formula & space group & functional & result \\
\hline
RuTcTa$_{2}$ & Fm-3m & r2SCAN & bulk modulus B 274 GPa \\
CuB9N9I & P-6, no. 174 & r²SCAN+rVV10 & net magnetic moment μ 0.00 μ_B/atom \\
ZnKN & P4/nmm & HSE06 & computed E$_{g}$^dir 1.47 eV \\
CuTbGe & P6$_{3}$mc & r2SCAN & volumetric mass density 8.56 g/cm³; energy relative to competing phases -60 meV/atom; electronic density of states at the Fermi level N(E$_{F}$) 0.21 per eV per atom \\
strontium fluorochloride & I4$_{1}$md & r2SCAN & formation energy from the elements -3.50 eV atom⁻¹ \\
V$_{2}$AlO$_{4}$ & I4$_{1}$/amd & r²SCAN+U & spin polarisation of the current along its most favourable direction 88 %; largest altermagnetic splitting between spin-up and spin-down bands 0.98 eV; average altermagnetic spin splitting 0.096 eV \\
Cu$_{5}$CsSe$_{3}$ & Pmma & HSE06 & formation energy from the elements -0.50 eV atom⁻¹ \\
RuYbCa$_{2}$O$_{6}$ & P2$_{1}$/c & r2SCAN & volumetric mass density 6.00 g/cm³; energy relative to competing phases -4 meV/atom; crystal binding energy relative to isolated atoms 5.59 eV atom⁻¹ \\